Simulation summary

a mean-field microkinetic model on rev-vdW-DF2 (worse than guessing on published processes) run on thermal TaI5/(CH3)3CNH2 ALD process for TaN on the N-terminated (10-11) face of ε-TaN, doses: 10 Pa for 2 s then 100 Pa for 10 s, with 5 s purges (remark: this model missed its lab check; the model lacks some of a nitride's states, so a lack of growth may be false; no growth of TaN; that may be false, as this functional puts deposition too far uphill) finished: net N growth per cycle (100 °C) = 0.00 atoms/nm², net Ta growth per cycle (100 °C) = 0.00 atoms/nm², net N growth per cycle (200 °C) = 0.00 atoms/nm², net Ta growth per cycle (200 °C) = 0.00 atoms/nm²